First-principles data

Task: estimate the HSE06 hybrid DFT result for rhombohedral ordered Zr₀.₈Ti₀.₂N [R3̄m, rhombohedral] (remark: doubtful: it includes the strain energy of another functional's geometry).
Answer: heat of formation -1.86 eV/atom

Task: estimate the PET-OMat-S (machine-learned potential) result for cubic Ti₂Pt₆B [Fm3̄m, cubic].
Answer: heat of formation -0.59 eV/atom

Q: What does PET-OMAD-S (machine-learned potential) give for BeHgSiSe4 [I-4]?
A: The heat of formation is -0.45 eV/atom.

Task: estimate the rVV10 result for triclinic C₃₈H₅₂N₂S₂ [P1̄, triclinic] (remark: doubtful: the cell isn't fully relaxed).
Answer: heat of formation -0.16 eV/atom

Task: estimate the RPA@r²SCAN result for ZrGe2O6 [P-31m].
Answer: heat of formation -2.46 eV/atom

Task: estimate the r2SCAN meta-GGA result for cubic MoFe₃ [Pm3̄m, cubic] (remark: doubtful).
Answer: heat of formation 0.36 eV/atom

Q: What does OFR2 give for triclinic Cd₂SnPbAs₂Sb₂ [P1, triclinic] (remark: doubtful: it includes the strain energy of another functional's geometry)?
A: The heat of formation is -0.03 eV/atom.

Task: estimate the MACE-MPA-0 (machine-learned potential) result for tetragonal diplatinum silicide (remark: doubtful).
Answer: heat of formation -0.73 eV/atom
When it is measured, the formation enthalpy is -213 kJ/mol, or -0.737 eV/atom (298 K).

Q: What does RPA@r²SCAN give for trigonal Ta₂CSeTe [P3m1, trigonal]?
A: The heat of formation is -0.74 eV/atom.

Q: What does SCAN+rVV10 give for trigonal SnPt₂S₃Se₃ [P3m1, trigonal]?
A: The heat of formation is -0.46 eV/atom.

Q: What does r2SCAN meta-GGA give for tetragonal Hf₂MoCd [P4/mmm, tetragonal]?
A: The heat of formation is -0.13 eV/atom.

Task: estimate the HSE06 hybrid DFT result for Hf2MnCo3 [R-3m] (remark: doubtful: it includes the strain energy of another functional's geometry).
Answer: heat of formation -0.08 eV/atom

Q: What does PET-OMat-S (machine-learned potential) give for monoclinic Pd₃Pt₃Ge₈ [P2/m, monoclinic] (P2/m atomic arrangement with 100% mixed pairs)?
A: The heat of formation is -0.35 eV/atom.

Task: estimate the r²SCAN+rVV10 result for orthorhombic Zn₅MnPt₆ [Immm, orthorhombic] (remark: not the ground state; doubtful: it includes the strain energy of another functional's geometry).
Answer: heat of formation -0.64 eV/atom

Task: estimate the GGA-PBEsol result for rhombohedral SrB₂PbSe₆ [R3̄, rhombohedral].
Answer: heat of formation -0.37 eV/atom

Q: What does GGA-PBEsol give for triclinic Pt₄PdFe₇ [P1̄, triclinic]?
A: The heat of formation is -0.07 eV/atom.

Task: estimate the DFT-LDA result for tetragonal KLiSn₄I₁₀ [I422, tetragonal] (remark: doubtful: it includes the strain energy of another functional's geometry).
Answer: heat of formation -0.94 eV/atom

Task: estimate the GGA-PBEsol result for rhombohedral Pb₃MgSnSe₅ [R3̄m, rhombohedral] (R3̄m atomic arrangement with 0% mixed pairs).
Answer: heat of formation -0.64 eV/atom

Q: What does r2SCAN meta-GGA give for tetragonal Pt₂Ni₂CoRu₃ [I4mm, tetragonal]?
A: The heat of formation is 0.07 eV/atom.

Task: estimate the TM result for rhombohedral NbB₃ [R3̄m, rhombohedral].
Answer: heat of formation -0.54 eV/atom

Task: estimate the GGA-PBEsol result for triclinic PbAuF₅ [P1̄, triclinic].
Answer: heat of formation -1.59 eV/atom

Task: estimate the DFT-LDA result for Ti3Ag3Ir2 [R-3m] (remark: doubtful: it includes the strain energy of another functional's geometry).
Answer: heat of formation -0.06 eV/atom

Q: What does MACE-MPA-0 (machine-learned potential) give for Sc5Ag4Zn [P4/mmm]?
A: The heat of formation is -0.30 eV/atom.

Q: What does SevenNet-0 (machine-learned potential) give for orthorhombic MnNi₃ [Pmmn, orthorhombic]?
A: The heat of formation is -0.09 eV/atom.

Q: What does GGA-PBEsol give for Cu3PTe4 [P-43m]?
A: The heat of formation is 0.03 eV/atom.

Q: What does GGA-PBEsol give for ScTiRu [Pmmm]?
A: The heat of formation is -0.38 eV/atom.

Task: estimate the PET-MAD-S 1.6 (machine-learned potential) result for tetragonal AgHg₂GaS₄ [I4̄2m, tetragonal].
Answer: heat of formation -0.44 eV/atom

Q: What does r²SCAN+D3(BJ) give for InGaTeS [R3m] (Cm order with 100% unlike pairs)?
A: The heat of formation is -0.55 eV/atom.

Q: What does r²SCAN+rVV10 give for trigonal TiSn₃Se₈ [P3̄m1, trigonal] (remark: doubtful: it includes the strain energy of another functional's geometry)?
A: The heat of formation is -0.63 eV/atom.

Task: estimate the LAK result for orthorhombic Ba₃SrSi₂O₈ [Amm2, orthorhombic] (remark: doubtful: it includes the strain energy of another functional's geometry).
Answer: heat of formation -2.89 eV/atom

Q: What does r2SCAN meta-GGA give for tetragonal Li₃BiSe₄ [I4/mmm, tetragonal]?
A: The heat of formation is -0.74 eV/atom.

Q: What does GGA-PBEsol give for orthorhombic CaPdGa₄ [Cmcm, orthorhombic]?
A: The heat of formation is -0.55 eV/atom.